DFT results

When a neutral Al$_\text{As}$ center (site 4 of 6) in In$_5$AlAs$_6$ (space group P3m1, No. 156) (calculated in a cell of 36 atoms) is calculated with r2SCAN (remark: doubtful), the total spin magnetic moment of the cell is 0.108 μB and the largest local magnetic moment (spin contribution) is 0.007 μB.
When a Be$_\text{Pb}$ center (site 2 of 2) in Pb$_3$O$_4$ (space group Pbam, No. 55) (site fraction 1/12) is calculated with r2SCAN, the b lattice parameter is 10.08 Å, the unit-cell parameter c is 3.417 Å, the ⟨d⟩ from the doped site to its 6 NNs is 2.175 Å and the lattice volume change on a per-atom basis is -0.950 %.
When the (10-11) surface of AlB2-type TaB2 (space group P6/mmm) (8.3 Å film) is calculated with PBEsol, the E$_{surf}$ is 1.9 J/m2.
When Ti substituting for Sc in ScCu2InO4 (space group C2/m) (1 in 4) is calculated with HISS, the theoretical electronic gap between occupied and empty levels is 2.945 eV, the total spin magnetic moment of the cell is 1 μB and the largest local magnetic moment (spin contribution) is 0.799 μB.